Calculated properties

We ran r²SCAN on CuLaSe3 (space group No. 167) and found that its near-Fermi-level density of states (DOS, window half-width ≈ 0.4 eV) is 0.392 states/eV per atom.

When PdMn3 (space group No. 139) (fixed Mn3Co cell) is calculated with PBEsol, the near-Fermi-level density of states (DOS, window half-width ≈ 0.2 eV) is 1.231 states/eV per atom.

When Ti17O47 (space group No. 10) is calculated with MS-B86bl, the near-Fermi-level density of states (DOS, window half-width ≈ 0.4 eV) is 0.316 states/eV per atom, the spin polarisation of the electronic states near the Fermi level is -98.19 % and the largest atomic spin magnetic moment is 0.881 Bohr magnetons.

When MoCu (space group Pmma) is calculated with LDA, the near-Fermi-level density of states (DOS, window half-width ≈ 0.2 eV) is 0.745 states/eV per atom and the average Fermi velocity is 3.791 10⁵ m/s.